First-principles data

the strontium magnesium fluoride SrMgF4 [Cmc2_1] was studied in r2SCAN, where its formation energy equals -4.02 eV per atom.
A (111)-oriented surface of Li-Pt-Sn compound Li2PtSn [F-43m] was studied in PBE, where its surface energy equals 0.73 J/m².